Computed values

crystal	system	theory	remark	ε(+2/0) − E_VBM, 4H-SiC [eV]
V_O near the SiO₂/polar-face 4H-SiC interface (model 3)	5.3 Å into the amorphous SiO2 from interface 1, the Si face, (0001), of 4H-SiC against SiO2, at a site bonded to 2 Si	TASK	one site in one model; not converged with the cell's size; the same calculation in HSE06 missed its lab check	0.55